Q: What does HSE06 on r2SCAN geometries give for a Zn atom (bonded to 5 O; 2.83 Å from the defect) at interstitial H (charge +1; as a hydroxyl; nearest metals In at 2.6 Å, Zn at 2.6 Å, Ga at 2.7 Å, In at 2.8 Å and Zn at 2.8 Å) in InGaZnO<sub>4</sub> (amorphous, low density, 5.24 g/cm³) (remark: such values missed their lab check; a learned potential made the glass)?
A: The ⁶⁷Zn quadrupolar coupling constant C_Q is 22.5 MHz.

Q: What does HSE06 on r2SCAN geometries give for a Zn atom (bonded to 4 O; 2.45 Å from the defect) at interstitial H (charge -1; as a hydroxyl; nearest metals Zn at 2.4 Å, Zn at 2.4 Å, Zn at 2.6 Å, In at 2.6 Å and In at 2.7 Å) in a-InGaZnO (In:Ga:Zn = 3:1:2) (remark: such values missed their lab check; a learned potential made the glass; it may ionize in a larger cell; metals trap two of the electrons, and in HSE06 such forms are almost never as stable as charge +1; the sign means little, as η is near 1)?
A: The ⁶⁷Zn quadrupolar coupling constant C_Q is 22.7 MHz.

Q: What does LAK on r2SCAN geometries give for a Zn atom (bonded to 5 O; 2.73 Å from the defect) at an O vacancy holding two H (charge +2; as one H on metal and a hydroxyl; the missing O was bonded to 1 In and 3 Zn; nearest metals Zn at 1.9 Å, Zn at 1.9 Å, In at 2.4 Å, Zn at 2.5 Å and Zn at 3.0 Å) in amorphous In-Zn-O with In:Zn = 1:3 (remark: such values missed their lab check; a learned potential made the glass)?
A: The ⁶⁷Zn quadrupolar coupling constant C_Q is -28.9 MHz.

Task: estimate the r2SCAN result for a Zn atom (bonded to 4 O; to 5 O without the defect; 3.23 Å from the defect) at an O vacancy holding one H (charge +1; as H on metal; the missing O was bonded to 1 In and 2 Ga; nearest metals Ga at 2.1 Å, Ga at 2.4 Å, In at 2.7 Å, Zn at 3.2 Å and Zn at 3.2 Å) in a-InGaZnO (In:Ga:Zn = 2:1:2) (remark: such values missed their lab check; a learned potential made the glass).
Answer: ⁶⁷Zn quadrupolar coupling constant C_Q -17.9 MHz and EFG tensor asymmetry 0.64

Task: estimate the HSE06 on r2SCAN geometries result for a Zn atom (bonded to 5 O; 2.84 Å from the defect) at interstitial H (charge +1; as a hydroxyl; nearest metals Ga at 2.3 Å, Zn at 2.3 Å, Ga at 2.4 Å, Ga at 2.6 Å and Zn at 2.8 Å) in amorphous Ga-Zn-O with Ga:Zn = 1:1 (remark: such values missed their lab check; a learned potential made the glass).
Answer: ⁶⁷Zn quadrupolar coupling constant C_Q 23.0 MHz

Task: estimate the HSE06 on r2SCAN geometries result for a Zn atom (bonded to 4 O; 2.84 Å from the defect) at interstitial H (charge -1; as a hydroxyl; nearest metals Zn at 2.2 Å, Zn at 2.7 Å, In at 2.7 Å, Zn at 2.7 Å and Zn at 2.8 Å) in a-InGaZnO (In:Ga:Zn = 1:1:4) (remark: such values missed their lab check; a learned potential made the glass; it may ionize in a larger cell; metals trap two of the electrons, and in HSE06 such forms are almost never as stable as charge +1).
Answer: ⁶⁷Zn quadrupolar coupling constant C_Q -34.7 MHz

Task: estimate the HSE06 on r2SCAN geometries result for a Zn atom (bonded to 3 O; 2.61 Å from the defect) at interstitial H (charge -1; as a hydroxyl; nearest metals In at 2.6 Å, Zn at 2.6 Å, In at 2.7 Å, Zn at 2.7 Å and In at 2.8 Å) in a-InGaZnO (In:Ga:Zn = 5:1:6) (remark: such values missed their lab check; a learned potential made the glass; the structure isn't a minimum in HSE06; it may ionize in a larger cell; metals trap two of the electrons, and in HSE06 such forms are almost never as stable as charge +1).
Answer: ⁶⁷Zn quadrupolar coupling constant C_Q 53.3 MHz

Task: estimate the r2SCAN with semicore states result for a Zn atom (bonded to 4 O at 1.94 to 2.06 Å) in amorphous In-Ga-Zn oxide (In:Ga:Zn = 1:3:6) (defect-free, quenched sample 2) (remark: such values missed their lab check; a learned potential made the glass).
Answer: ⁶⁷Zn quadrupolar coupling constant C_Q 30.9 MHz